Computed values

- Ga-doped m-Hf0.5Zr0.5O2 (P21/c), 12.5 cat% Ga, with 3.12% compensating O vacancies, epitaxial constraint: polar phase (001), biaxial strain 0%, orientation of lowest energy for this phase, 1 SQS, Hf14Zr14Ga4O62: r2SCAN+rVV10 average AIM (Bader) charge of Ga 2.01 e, average AIM (Bader) charge of Hf 2.72 e, average AIM (Bader) charge of Zr 2.67 e, average AIM (Bader) charge of O -1.35 e
- GaN in the flat-layer P6_3/mmc-type hexagonal structure (planarity imposed), 8.33% of cation sites occupied by Gd, film constrained in plane to the (0001) net of the wurtzite phase, equibiaxial strain +3%, alloy modeled by one Ga44Gd4N48 SQS: r2SCAN+rVV10 average AIM (Bader) charge of Ga 1.69 e, average AIM (Bader) charge of Gd 1.90 e, average AIM (Bader) charge of N -1.70 e
- GaN in the flat-layer P6_3/mmc-type hexagonal structure (planarity imposed), 8.33% of cation sites occupied by La, film constrained in plane to the (0001) net of the wurtzite phase, equibiaxial strain +1%, alloy modeled by one Ga44La4N48 SQS: r2SCAN+rVV10 average AIM (Bader) charge of Ga 1.67 e, average AIM (Bader) charge of La 1.85 e, average AIM (Bader) charge of N -1.68 e
- GaN in the flat-layer P6_3/mmc-type hexagonal structure (planarity imposed), 8.33% of cation sites occupied by Lu, film constrained in plane to the (0001) net of the wurtzite phase, equibiaxial strain +3%, alloy modeled by one Ga44Lu4N48 SQS: r2SCAN+rVV10 average AIM (Bader) charge of Ga 1.69 e, average AIM (Bader) charge of Lu 1.96 e, average AIM (Bader) charge of N -1.72 e
- planar-constrained hexagonal h-GaN with 25% of the cations replaced by Ca and 12.5% by Ta, cell and ions relaxed to zero stress, single Ga30Ca12Ta6N48 SQS cell: r2SCAN+rVV10 average AIM (Bader) charge of Ga 1.64 e, average AIM (Bader) charge of Ta 2.51 e, average AIM (Bader) charge of Ca 1.43 e, average AIM (Bader) charge of N -1.69 e
- germanium-doped wurtzite GaN (6.25% of the cation sites) with 2.08% compensating cation vacancies, cell and ions relaxed to zero stress, single Ga44Ge3N48 SQS cell: r2SCAN+rVV10 average AIM (Bader) charge of Ga 1.67 e, average AIM (Bader) charge of Ge 2.08 e, average AIM (Bader) charge of N -1.66 e
- rock salt Ga0.75Sc0.25N with Lu on 16.7% of the cation sites, stress-free, one quasi-random Ga28Sc12Lu8N48 cell: r2SCAN+rVV10 average AIM (Bader) charge of Ga 1.67 e, average AIM (Bader) charge of Sc 1.91 e, average AIM (Bader) charge of Lu 1.97 e, average AIM (Bader) charge of N -1.78 e
- tetragonal HfO2:Ga,Nb (P42/nmc, 12.5% Ga and 12.5% Nb relative to all cations), cell and ions relaxed to zero stress, single Hf24Ga4Nb4O64 SQS cell: r2SCAN+rVV10 (remark: the tetragonal cell is distorted, and is tetragonal only on average) average AIM (Bader) charge of Ga 2.02 e, average AIM (Bader) charge of Hf 2.73 e, average AIM (Bader) charge of Nb 2.87 e, average AIM (Bader) charge of O -1.33 e
- Er-doped wurtzite GaN with Er on 33.3% of cation sites, cell and ions relaxed to zero stress, single Ga32Er16N48 SQS cell: r2SCAN+rVV10 average AIM (Bader) charge of Ga 1.62 e, average AIM (Bader) charge of Er 1.91 e, average AIM (Bader) charge of N -1.72 e
- Sc-doped wurtzite GaN with Sc on 16.7% of cation sites, (0001) film, equibiaxial strain +3%, one SQS realization, cell contents Ga40Sc8N48: r2SCAN+rVV10 average AIM (Bader) charge of Ga 1.64 e, average AIM (Bader) charge of Sc 1.92 e, average AIM (Bader) charge of N -1.69 e
- Mg/Ti co-doped rocksalt GaN with 8.33% Mg and 8.33% Ti on the cation sites, cell and ions relaxed to zero stress, single Ga40Mg4Ti4N48 SQS cell: r2SCAN+rVV10 average AIM (Bader) charge of Ga 1.75 e, average AIM (Bader) charge of Ti 2.11 e, average AIM (Bader) charge of Mg 1.72 e, average AIM (Bader) charge of N -1.78 e
- zinc blende GaN with Ca on 8.33% of the cation sites and Si on 8.33% of the cation sites, stress-free, one quasi-random Ga40Ca4Si4N48 cell: r2SCAN+rVV10 average AIM (Bader) charge of Ga 1.64 e, average AIM (Bader) charge of Si 3.12 e, average AIM (Bader) charge of Ca 1.44 e, average AIM (Bader) charge of N -1.75 e
- lithium- and silicon-codoped wurtzite GaN, with 2.08% and 4.17% of cation sites occupied, respectively, cell and ions relaxed to zero stress, single Ga45Si2LiN48 SQS cell: r2SCAN+rVV10 average AIM (Bader) charge of Ga 1.67 e, average AIM (Bader) charge of Si 3.14 e, average AIM (Bader) charge of Li 0.87 e, average AIM (Bader) charge of N -1.71 e
- antipolar Pbca Hf0.5Zr0.5O2 co-doped with 6.25% Ga on the cation sublattice and 3.12% F on the anion sublattice, cell and ions relaxed to zero stress, single Hf15Zr15Ga2O62F2 SQS cell: r2SCAN+rVV10 average AIM (Bader) charge of Ga 2.02 e, average AIM (Bader) charge of Hf 2.73 e, average AIM (Bader) charge of Zr 2.69 e, average AIM (Bader) charge of O -1.35 e, average AIM (Bader) charge of F -0.80 e
- silicon-doped, cation-deficient GaN, hexagonal BN-like polymorph with planarity enforced, 18.8% dopant and 6.25% compensating vacancies on cation sites, cell and ions relaxed to zero stress, single Ga36Si9N48 SQS cell: r2SCAN+rVV10 average AIM (Bader) charge of Ga 1.71 e, average AIM (Bader) charge of Si 3.15 e, average AIM (Bader) charge of N -1.88 e
- Ga-doped polar orthorhombic Hf0.5Zr0.5O2 (Pca2₁) with Ga on 6.25% of cation sites and charge-compensating vacancies on 1.56% of O sites, epitaxial constraint: polar phase (001), biaxial strain -3%, orientation of lowest energy for this phase, 1 SQS, Hf15Zr15Ga2O63: r2SCAN+rVV10 average AIM (Bader) charge of Ga 2.01 e, average AIM (Bader) charge of Hf 2.72 e, average AIM (Bader) charge of Zr 2.68 e, average AIM (Bader) charge of O -1.35 e
- planar-constrained hexagonal h-GaN with 8.33% of the cations replaced by Zn and 8.33% by Ti, cell and ions relaxed to zero stress, single Ga40Zn4Ti4N48 SQS cell: r2SCAN+rVV10 average AIM (Bader) charge of Ga 1.70 e, average AIM (Bader) charge of Zn 1.14 e, average AIM (Bader) charge of Ti 2.07 e, average AIM (Bader) charge of N -1.69 e
- Y-doped zinc-blende GaN (8.33% of cations replaced), cell and ions relaxed to zero stress, single Ga44Y4N48 SQS cell: r2SCAN+rVV10 average AIM (Bader) charge of Ga 1.64 e, average AIM (Bader) charge of Y 1.98 e, average AIM (Bader) charge of N -1.67 e
- monoclinic (P21/c) ZrO2 with Ga on 3.12% of the cation sites and Nb on 3.12% of the cation sites, stress-free, one quasi-random Zr30GaNbO64 cell: r2SCAN+rVV10 average AIM (Bader) charge of Ga 2.02 e, average AIM (Bader) charge of Zr 2.68 e, average AIM (Bader) charge of Nb 2.87 e, average AIM (Bader) charge of O -1.33 e
- layered hexagonal (held flat) GaN with Zn on 8.33% of the cation sites and Nb on 4.17% of the cation sites, stress-free, one quasi-random Ga42Zn4Nb2N48 cell: r2SCAN+rVV10 average AIM (Bader) charge of Ga 1.70 e, average AIM (Bader) charge of Zn 1.15 e, average AIM (Bader) charge of Nb 2.39 e, average AIM (Bader) charge of N -1.68 e
- GaN in the flat-layer P6_3/mmc-type hexagonal structure (planarity imposed), 16.7% of cation sites occupied by B, film constrained in plane to the (0001) net of the wurtzite phase, equibiaxial strain -2%, alloy modeled by one Ga40B8N48 SQS: r2SCAN+rVV10 average AIM (Bader) charge of Ga 1.67 e, average AIM (Bader) charge of B 2.29 e, average AIM (Bader) charge of N -1.77 e
- GaN in the flat-layer P6_3/mmc-type hexagonal structure (planarity imposed), 33.3% of cation sites occupied by Sc, film constrained in plane to the (0001) net of the wurtzite phase, equibiaxial strain 0%, alloy modeled by one Ga32Sc16N48 SQS: r2SCAN+rVV10 average AIM (Bader) charge of Ga 1.68 e, average AIM (Bader) charge of Sc 1.88 e, average AIM (Bader) charge of N -1.75 e
- tetragonal (P42/nmc) Hf0.5Zr0.5O2 with Ga on 12.5% of the cation sites and compensating vacancies on 3.12% of the O sites, stress-free, one quasi-random Hf14Zr14Ga4O62 cell: r2SCAN+rVV10 (remark: the tetragonal cell is distorted, and is tetragonal only on average) average AIM (Bader) charge of Ga 1.98 e, average AIM (Bader) charge of Hf 2.73 e, average AIM (Bader) charge of Zr 2.69 e, average AIM (Bader) charge of O -1.35 e
- beryllium- and tin-codoped wurtzite GaN, with 25% and 25% of cation sites occupied, respectively, cell and ions relaxed to zero stress, single Ga24Be12Sn12N48 SQS cell: r2SCAN+rVV10 average AIM (Bader) charge of Ga 1.64 e, average AIM (Bader) charge of Be 1.73 e, average AIM (Bader) charge of Sn 2.02 e, average AIM (Bader) charge of N -1.76 e